First-principles data

[r²SCAN+rVV10] hydrogen interstitial (H_i) in the vicinity of the monolayer WSe2/a-HfO2 interface, 0.3 Å into the monolayer WSe2 from interface 2, bonded to 1 O at charge +1, bonded to 1 Se at charge -1 (remark: one site in one model; shallow levels aren't counted; includes a wider rearrangement of the stack; the defect moves or rebonds away from this site; its depth differs with its charge): charge state stable throughout the bandgap of single-layer WSe2 = 1 e